Simulation summary

## Mn3Cu2AuSn2 (space group Pm)
DFT-PBE results
remark: doubtful: the cell and its end members may not have kept one structure
enthalpy of mixing ΔH_mix from the Amm2 end members Mn3Cu3Sn2 and Mn3Au3Sn2: 4.193 meV per atom

## Sn2Au2CuMn3 (space group Amm2)
AM05 results
remark: doubtful: it includes the strain energy of another functional's geometry
enthalpy of mixing ΔH_mix from the Amm2 end members Mn3Cu3Sn2 and Mn3Au3Sn2: -1.393 meV per atom